DFT results

gaseous SnCl(OH), name: chloro(hydroxo)tin | ωB97M-V//ωB97X-D3(BJ) (remark: not checked against measurements) | ionisation energy (vertical): 10.26 eV | AIE: 9.77 eV | vertical EA: 0.82 eV | AEA: 1.06 eV | vertical photodetachment energy of the anion: 1.20 eV
gaseous WCp(CO), name: carbonyl(cyclopentadienyl)tungsten | ωB97M-V//ωB97X-D3(BJ) (remark: not checked against measurements; a ground state's spin is unsure) | ionisation energy (vertical): 7.08 eV | AIE: 6.49 eV | vertical EA: 0.94 eV
gaseous SiH2Cl2, name: dichlorosilane (DCS) | r²SCAN-D4//ωB97X-D3(BJ) (remark: this method's mean absolute error is over its lab check's limit) | ionisation energy (vertical): 11.05 eV | AEA: 0.48 eV
gaseous CH2(SiMe3)2, name: bis(trimethylsilyl)methane | PBE0-D3(BJ)//ωB97X-D3(BJ) | ionisation energy (vertical): 9.27 eV | AIE: 8.49 eV
gaseous SiMe2, name: dimethylsilicon | ωB97M-V//ωB97X-D3(BJ) (remark: not checked against measurements) | ionisation energy (vertical): 8.19 eV | AIE: 7.74 eV | vertical EA: 0.19 eV | vertical photodetachment energy of the anion: 0.38 eV
gaseous CoO2, name: cobalt dioxide | B2GP-PLYP-D3(BJ)//ωB97X-D3(BJ) (remark: not checked against measurements; a ground state's spin is unsure) | ionisation energy (vertical): 10.73 eV | vertical EA: 3.09 eV | AEA: 3.22 eV
gaseous WO(OMe), name: methoxooxotungsten | r²SCAN-D4//ωB97X-D3(BJ) (remark: not checked against measurements) | ionisation energy (vertical): 8.43 eV | vertical EA: 1.04 eV
gaseous CoF4, name: cobalt tetrafluoride | ωB97M-V//ωB97X-D3(BJ) (remark: not checked against measurements) | ionisation energy (vertical): 14.69 eV | vertical EA: 5.27 eV | AEA: 5.73 eV | vertical photodetachment energy of the anion: 6.19 eV
gaseous BMe2(OEt), name: ethoxydimethylborane | PBE0-D3(BJ)//ωB97X-D3(BJ) (remark: not checked against measurements) | ionisation energy (vertical): 10.03 eV | AIE: 9.27 eV
gaseous ScF3, name: scandium trifluoride | B2GP-PLYP-D3(BJ)//ωB97X-D3(BJ) (remark: not checked against measurements) | ionisation energy (vertical): 14.16 eV | vertical EA: 0.79 eV | AEA: 1.01 eV | vertical photodetachment energy of the anion: 1.28 eV
gaseous PdCl2, name: palladium dichloride | CCSD(T)//ωB97X-D3(BJ) (remark: not checked against measurements) | ionisation energy (vertical): 10.60 eV | AIE: 10.57 eV | vertical EA: 4.04 eV | AEA: 4.17 eV | vertical photodetachment energy of the anion: 4.45 eV
gaseous Hf(NMe2), name: (dimethylamido)hafnium | ωB97M-V//ωB97X-D3(BJ) (remark: not checked against measurements) | ionisation energy (vertical): 6.02 eV | AIE: 5.90 eV
gaseous SnMeF3, name: trifluoro(methyl)tin | r²SCAN-D4//ωB97X-D3(BJ) (remark: not checked against measurements) | ionisation energy (vertical): 12.01 eV | AIE: 11.23 eV | vertical EA: 0.36 eV | AEA: 1.43 eV | vertical photodetachment energy of the anion: 2.99 eV
gaseous GaH(NH3), name: amminehydridogallium | r²SCAN-D4//ωB97X-D3(BJ) (remark: not checked against measurements) | ionisation energy (vertical): 7.20 eV | AIE: 6.86 eV
gaseous HfCl2(OiPr), name: dichloro(isopropoxo)hafnium | B2GP-PLYP-D3(BJ)//ωB97X-D3(BJ) (remark: not checked against measurements) | ionisation energy (vertical): 7.22 eV | AIE: 6.92 eV | vertical EA: 0.90 eV | AEA: 0.93 eV | vertical photodetachment energy of the anion: 1.03 eV
gaseous TaHCl3, name: trichlorohydridotantalum | PBE0-D3(BJ)//ωB97X-D3(BJ) (remark: not checked against measurements) | ionisation energy (vertical): 7.75 eV | AIE: 7.35 eV | vertical EA: 1.40 eV | AEA: 1.63 eV | vertical photodetachment energy of the anion: 2.04 eV
gaseous WO2F, name: fluorodioxotungsten | ωB97M-V//ωB97X-D3(BJ) (remark: not checked against measurements) | ionisation energy (vertical): 10.41 eV | AIE: 9.87 eV | vertical EA: 2.44 eV | AEA: 2.60 eV | vertical photodetachment energy of the anion: 2.73 eV
gaseous FeH(CO), name: carbonylhydridoiron | ωB97M-V//ωB97X-D3(BJ) (remark: not checked against measurements) | ionisation energy (vertical): 8.49 eV | AIE: 7.65 eV
gaseous GeCl2Br2, name: dibromodichlorogermane | B2GP-PLYP-D3(BJ)//ωB97X-D3(BJ) | ionisation energy (vertical): 10.97 eV
gaseous SiMe2(OSiMe3)2, name: octamethyltrisiloxane | ωB97M-V//ωB97X-D3(BJ) | ionisation energy (vertical): 9.82 eV | AIE: 8.93 eV
gaseous Ge2H6, name: digermane | r²SCAN-D4//ωB97X-D3(BJ) (remark: this method's mean absolute error is over its lab check's limit) | ionisation energy (vertical): 10.19 eV
gaseous InCl(NH3), name: amminechloroindium | r²SCAN-D4//ωB97X-D3(BJ) (remark: not checked against measurements) | ionisation energy (vertical): 8.47 eV | AIE: 8.01 eV | AEA to a weakly bound anionic complex of fragments: 0.31 eV | anion vertical detachment energy (anion consists of loosely bound fragments): 0.76 eV
gaseous SiHClBr2, name: dibromochlorosilane | PBE0-D3(BJ)//ωB97X-D3(BJ) | ionisation energy (vertical): 10.60 eV | AIE: 10.23 eV
gaseous SbCl4, name: antimony tetrachloride | B2GP-PLYP-D3(BJ)//ωB97X-D3(BJ) (remark: not checked against measurements) | ionisation energy (vertical): 9.33 eV | AIE: 8.18 eV | vertical EA: 3.51 eV | AEA: 4.45 eV | vertical photodetachment energy of the anion: 4.97 eV